DFT results

Within r²SCAN, PdZnIn4 (P4/mmm, #123) is found to have a lattice constant a of 4.548 angstrom, a lattice parameter c of 6.493 angstrom, a mass density of 7.804 g/cm3, a mean nearest-neighbour distance of 2.780 angstrom and a shortest interatomic distance of 2.774 angstrom.

Iridium on the cobalt site in Ru3CoRh2Al6 (Cmmm, #65) (site fraction 1/4) was studied in r²SCAN, where its density of electronic states g(E) within roughly 0.4 eV on either side of the Fermi level equals 0.429 states/eV per atom.